Computed values

Crystal	Symmetry	Method	Remark	Energy of formation [eV per atom]
WCu<sub>2</sub>Co	R-3m, No. 166	DFT (PBEsol)	-	0.36
UGeS	I4/mmm, No. 139	DFT-LDA	-	-1.02
Ti<sub>4</sub>PtAl<sub>5</sub>	P4/mmm, No. 123	TPSS	doubtful: it includes the strain energy of another functional's geometry	-0.53
Sc<sub>5</sub>Al<sub>3</sub>C	P6<sub>3</sub>/mcm, No. 193	r2SCAN meta-GGA	-	-0.47